Computed values

CCSD(T)//ωB97X-D3(BJ) predicts that the B(SiH₃)⁺ + SiH₃⁻ channel in the electron-impact ion-pair dissociation of gas-phase B(SiH₃)₂ (remark: not checked against measurements) has a thermochemical threshold energy at 0 K of 10.07 eV.
r2SCAN+rVV10//rev-vdW-DF2 gives CH₂C(C)OH* → CHC(C)OH* + H* on Ir(211) (remark: the same calculation in rev-vdW-DF2 missed its lab check) an activation barrier from the adsorbed reactant of 0.04 eV.
PBEsol ΔSCF on r2SCAN+rVV10 geometries predicts that an Al atom (bonded to 3 Cl, and to N of the surface) of intact adsorbed AlCl3 on Si(100)-(2×1), with one NH2 and one H on each dimer, and every NH2 on the same side of the row (coverage 0.85 per nm²) (remark: its lab check passed, but had no case like this; its calibration, in a metal, may not carry over) has a core-level Al 2p3/2 binding energy (from the vacuum level of the adsorbate-free surface, calibrated to one measured line) of 78.90 eV.
ωB97M(2)//PBE0-D3(BJ) predicts that the gas-phase reaction SiMe3(OMe) → SiMe3 + OMe (remark: not checked against measurements) has a bond dissociation enthalpy at 298 K of 493.7 kJ/mol.
r2SCAN with HSE06 band edges gives substitutional Rh on the Zr site (Rh_{Zr}) in ZrO₂ in Pca2₁ (remark: less sure for a partly filled d or f shell; the host's gap may be too narrow) a transition level above valence band (+2/+1) of 0.78 eV, a transition level below conduction band (+2/+1) of 4.72 eV, a transition level above valence band (+1/0) of 1.41 eV, a transition level below conduction band (+1/0) of 4.09 eV, a transition level above valence band (0/-1) of 2.10 eV and a transition level below conduction band (0/-1) of 3.39 eV.
transition-state theory on ωB97M-V//r2SCAN+rVV10 predicts that the reaction N-H* + N-Hf(NH2)3* → (N)2Hf(NH2)2* + NH3 (condensation; following N-H* + HfCl4 → N-HfCl3* + HCl and then N-HfCl3* + NH3 → N-HfCl2(NH2)* + HCl and then N-HfCl2(NH2)* + NH3 → N-HfCl(NH2)2* + HCl and then N-HfCl(NH2)2* + NH3 → N-Hf(NH2)3* + HCl; the grafted Hf is bonded to one NH and one NH2 of the surface) on AlN(10-10) passivated with NH₂ on Al and H on N, one on each top-layer atom (0.93 nm² cell) (remark: not checked against measurements; the products lie above the transition state) has a log10 of the rate constant of crossing the barrier in s⁻¹ (100 °C) of 4.8, a log10 of the rate constant of crossing the barrier in s⁻¹ (200 °C) of 6.3, a log10 of the rate constant of crossing the barrier in s⁻¹ (300 °C) of 7.3 and a log10 of the rate constant of crossing the barrier in s⁻¹ (400 °C) of 8.1.
HSE predicts that the O interstitial at the a-SiO₂/a-InGaZnO₄ interface, structural model 2 (1.1 Å into the amorphous InGaZnO4 from interface 2, bonded to 2 In + 1 Zn at charge +2, bonded to 2 In + 1 Zn at charge -2) (remark: one site in one model; this method missed its lab check) has an isotropic O-17 hyperfine coupling of the atom with the most spin (charge state -1) of -81.1 MHz.
binary-encounter-Bethe (BEB) theory on Hartree-Fock orbitals with an ωB97M-V threshold gives gaseous IrCp(C2H4)(CO) (name: carbonyl(cyclopentadienyl)(ethylene)iridium) (remark: not checked against measurements; Hartree-Fock's electronic state may differ from DFT's) an electron-impact ionization rate coefficient (Maxwellian electrons, kT = 2 eV) of 9.7e-16 m³/s, an electron-impact ionization rate coefficient (Maxwellian electrons, kT = 3 eV) of 6.1e-15 m³/s, an electron-impact ionization rate coefficient (Maxwellian electrons, kT = 5 eV) of 3.4e-14 m³/s and an electron-impact ionization rate coefficient (Maxwellian electrons, kT = 10 eV) of 1.7e-13 m³/s.
harmonic transition-state theory on rev-vdW-DF2 gives the surface step TiHI₃* + H* → TiI₃* + H₂* on γ-TiAl(110) terminated by Al (remark: this method missed its lab check on barriers; the saddle is only one stage's, and another may be higher; a lower path, on which other bonds change too, may exist; DFT didn't follow the whole path) a log10 of the forward rate constant in s⁻¹ (200 °C, per site at unit coverages) of -1.1, a log10 of the forward rate constant in s⁻¹ (300 °C, per site at unit coverages) of 1.5, a log10 of the forward rate constant in s⁻¹ (400 °C, per site at unit coverages) of 3.3 and a log10 of the backward rate constant in s⁻¹ (300 °C, per site at unit coverages) of 6.3.
scalar-relativistic Hartree-Fock gives an isolated pair of neutral B atoms (lowest electronic state found, relative to the separate atoms) (remark: not checked against measurements) an interaction energy (0.6 Å apart) of 54.55 eV, an interaction energy (0.7 Å apart) of 36.33 eV, an interaction energy (0.8 Å apart) of 24.07 eV, an interaction energy (0.9 Å apart) of 15.46 eV, an interaction energy (1 Å apart) of 8.009 eV and an interaction energy (1.1 Å apart) of 2.912 eV.
PBE0-D3(BJ) on r2SCAN+rVV10 geometries gives the reaction Si-C + HF → Si-F + H-C of one molecule with one Si-C bond in non-crystalline SiOCN with 11 atom % H (represented by Si₄₀O₄₀N₁₈C₁₀H₁₄) (at one 1.86 Å bond picked as typical, with the attacked Si bonded to 2 O, 1 N and 1 C, and the leaving C to 2 H and 2 Si at angles of 109°, 110° and 112° to the bond) (remark: barely checked against measurements; the glass is a bond-switching model; probably about 0.2 eV too low, to judge by coupled cluster on molecules) a transition-state energy (relative to the free gas and the empty glass) of 1.51 eV and an activation barrier (from the molecule's lowest state beside the bond) of 1.61 eV.
RPBE ΔSCF on r2SCAN+rVV10 geometries predicts that a surface Ru atom (bonded to 9 Ru, and to Cl and Hf of the adsorbate; level with the adsorbate-free surface's top heavy atom) beside intact adsorbed HfCl4 on bare (0001)-oriented ruthenium surface (coverage 0.99 per nm²) (remark: its lab check passed, but had no case like this) has a core-level Ru 3d5/2 binding energy (from the Fermi level, calibrated to one measured line) of 279.76 eV and a core-level Ru 3d5/2 binding-energy shift (relative to the substrate's own line) of -0.23 eV.
r²SCAN gives the ISF lying in the (111) plane of ZnSe in F-43m (with 2×10²⁰ free holes per cm³) (remark: not checked against measurements) a fault energy of 19.0 mJ/m².
HSE06 on r2SCAN+rVV10 geometries gives an antiparallel SnS₂ homobilayer with the stacking sequence AbC AcB (under a vertical pressure of 8 GPa, sites lettered from the bottom, anions in capitals) (remark: not checked against measurements) a valence band maximum relative to the vacuum above (at 0.38 of the way from Γ to K) of -7.033 eV, a share of the valence band maximum on layer 1 from the bottom of 51 %, a share of the valence band maximum on layer 2 from the bottom of 49 %, a conduction band minimum relative to the vacuum above (at M) of -4.956 eV, a share of the conduction band minimum on layer 1 from the bottom of 26 % and a share of the conduction band minimum on layer 2 from the bottom of 74 %.
r2SCAN-D4//ωB97X-D3(BJ) predicts that the dipolar dissociation (DD) channel e⁻ + RuH₂(PF₃)₂ → H⁻ + [RuH(PF₃)₂]⁺ + e⁻ (gas phase) (remark: not checked against measurements) has a thermochemical threshold energy at 0 K of 9.30 eV.
r²SCAN predicts that L12 ZrAl₃ in Pm-3m (remark: not checked against measurements) has a share of the Fermi surface area (closed electron pockets) of 93 % and a share of the Fermi surface area (closed hole pockets) of 7 %.